First-principles data

[r2SCAN on HSE06 geometries] beta-Ga₂O₃, Fe-for-Ga substitution paired with a Li-for-Ga substitution, charge +1, spin 3, on the Ga site with 4 O at a mean 1.84 Å and the Ga site with 6 O at a mean 2.00 Å, about C1 symmetry, nucleus: Fe with 6 O at 1.71 to 2.13 Å, part of the defect and with the most spin (remark: transition-metal guests' couplings missed their lab check; the orbital term is left out, and may be large): isotropic hyperfine constant a of iron-57 = -9.80 MHz, ⁵⁷Fe dipolar hyperfine parameter A_dip (A∥ = A_iso + 2A_dip) = -2.81 MHz